Nb4Al3 (I4/mmm, no. 139) ((001) in-plane biaxial strain of +3%) was studied in DFT-r2SCAN, where its ε_zz (z normal to the (001) plane) equals -2.029 %.

UAuSb2 (P4/nmm) (+1% biaxial strain in the (001) plane) was studied in DFT-PBEsol, where its ε_zz (z normal to the (001) plane) equals -0.973 %.

Nb2MnFeIr2Al2 (P-4m2, no. 115) ((001) in-plane biaxial strain of +1.5%) was studied in DFT-PBEsol, where its ε_zz (z normal to the (001) plane) equals -1.544 %.

ordered Hf0.5Ti0.5Zr2Si2 (P4/m, no. 83) ((001) in-plane biaxial strain of +2%) was studied in DFT-r2SCAN, where its ε_zz (z normal to the (001) plane) equals -1.858 %.

Within DFT-PBEsol, TaMoCo4Al2 (P4/mmm, no. 123) ((001) in-plane biaxial strain of +0.75%) is found to have an ε_zz (z normal to the (001) plane) of -0.905 %.

Within DFT-PBEsol, SrFe2Se4 (I4/m, no. 87) ((001) in-plane biaxial strain of +2.4%) is found to have an ε_zz (z normal to the (001) plane) of -0.879 %.

ordered Cd0.8Zn0.2Se (I-4, no. 82) ((001) in-plane biaxial strain of -1.2%) was studied in DFT-HSE06, where its ε_zz (z normal to the (001) plane) equals 1.601 %.

Within DFT-PBEsol, VCrFe4Pt18 (I4/mmm, no. 139) ((001) in-plane biaxial strain of -2.4%) (remark: not the ground state) is found to have an ε_zz (z normal to the (001) plane) of 2.680 %.

Within DFT-HSE06, K2NiF4-type calcium orthogermanate (I4/mmm, no. 139) ((001) in-plane biaxial strain of -1.5%) is found to have an ε_zz (z normal to the (001) plane) of 1.092 %.

Within DFT-r2SCAN, ZrNiGe4 (P4/mmm, no. 123) ((001) in-plane biaxial strain of +1%) is found to have an ε_zz (z normal to the (001) plane) of -0.828 %.

Within DFT-HSE06, kesterite Ag2ZnSiS4 ((001) in-plane biaxial strain of -3%) is found to have an ε_zz (z normal to the (001) plane) of 4.136 %.

Within rev-vdW-DF2, SnPbSeTe (P4/nmm, no. 129) ((001) in-plane biaxial strain of +1.5%) is found to have an ε_zz (z normal to the (001) plane) of -0.092 %.

ScAg5As (P4/mmm, no. 123) ((001) in-plane biaxial strain of -1%) was studied in DFT-r2SCAN, where its ε_zz (z normal to the (001) plane) equals 1.436 %.

Within DFT-PBEsol, Sc5CoGa4 (P4/mmm, no. 123) ((001) in-plane biaxial strain of -3%) is found to have an ε_zz (z normal to the (001) plane) of 4.862 %.

Within DFT-r2SCAN, YCu2Sn2 (P4/nmm, no. 129) ((001) in-plane biaxial strain of -2%) is found to have an ε_zz (z normal to the (001) plane) of 2.349 %.

Within DFT-r2SCAN, SrAg2Si2 (I4/mmm, no. 139) ((001) in-plane biaxial strain of -2%) is found to have an ε_zz (z normal to the (001) plane) of 1.615 %.